compound  case  method  maximum C-Si-O angle [deg]  θ_min(N–Si–O) [deg]  maximum N-Si-O angle [deg]  smallest O–Si–O bond angle [deg]  maximum O–Si–O valence angle [deg]
gaseous Si(OMe)3(dmp)⁺  doublet, cation of: (3-dimethylaminopropyl)trimethoxysilane  ωB97X-D3(BJ)  113  56  170  106  113